optB88-vdW//rev-vdW-DF2 gives the reaction Ru(Me-amd)2(CO)2* → Ru(Me-amd)2(CO)* + CO* on Ru(0001) precovered with 5.0 H per nm² (1.59 nm² cell, Me-amd: N,N'-dimethylacetamidinate) (remark: the same calculation in rev-vdW-DF2 missed its lab check on clean surfaces' barriers; the search may have missed a lower arrangement of the layer) a barrier height from the adsorbed reactant to the transition state of 0.56 eV, a transition-state energy relative to the gas-phase reactant of -2.93 eV and a transition-state destabilisation relative to the clean surface, both energies referenced to the gas (positive = less stable) of 0.19 eV.
RPBE//rev-vdW-DF2 gives the reaction Cu(P(CH3)3)(Cp)* → Cu(P(CH3)3)* + (Cp)* on Al-terminated θ-CuAl2(001) (remark: the saddle has no imaginary mode on a rigid slab) a barrier height from the adsorbed reactant to the transition state of 0.01 eV and a transition-state energy relative to the gas-phase reactant of -0.46 eV.
optB88-vdW//rev-vdW-DF2 gives the elementary step CCHCHC(C)CHC* + * → CCHCHCC* + CHC* on Rh(211) (remark: the same calculation in rev-vdW-DF2 missed its lab check) a barrier height from the adsorbed reactant to the transition state of 1.21 eV.
optB88-vdW//rev-vdW-DF2 gives the reaction Mo(N(CH3)2)* → Mo* + N(CH3)2* on Mo/N-terminated β-Mo2N(001) (remark: the same calculation in rev-vdW-DF2 missed its lab check) a barrier height from the adsorbed reactant to the transition state of 0.84 eV.
r2SCAN+rVV10//rev-vdW-DF2 predicts that the surface reaction AlH(CH₃)Cl* → Al(CH₃)Cl* + H* on the Al-terminated γ-TiAl(110) surface (remark: the same calculation in rev-vdW-DF2 missed its lab check; the slab's lower magnetic state isn't used) has a barrier height from the adsorbed reactant to the transition state of 0.05 eV and a transition-state energy relative to the gas-phase reactant of -1.95 eV.
optB88-vdW//rev-vdW-DF2 gives the reaction CH2CH* → CH2* + CH* on Si-terminated CoSi2(111) (remark: the same calculation in rev-vdW-DF2 missed its lab check) a barrier height from the adsorbed reactant to the transition state of 1.63 eV.
r2SCAN+rVV10//rev-vdW-DF2 gives the reaction RuF4* → RuF3* + F* on Al-terminated RuAl(100) precovered with 11.2 F per nm² (slab cell with a surface area of 1.07 nm²) (remark: the same calculation in rev-vdW-DF2 missed its lab check on clean surfaces' barriers; the surface itself rearranges; the layer rearranges into a higher form than its reference, and a lower one may exist; may include the slab's own magnetism; the top lies below the separated reactants or products) a barrier height from the adsorbed reactant to the transition state of 0.77 eV and a reverse E_a relative to isolated adsorbed products of -0.13 eV.
rev-vdW-DF2 predicts that the reaction BHBr2* → BBr2* + H* on Mo(110) (remark: this method missed its lab check; only an estimate, as no saddle converged; a reactant or product has no intact minimum; further bonds break past the saddle) has a barrier height from the adsorbed reactant to the transition state of 0.52 eV and a transition-state energy relative to the gas-phase reactant of -2.25 eV.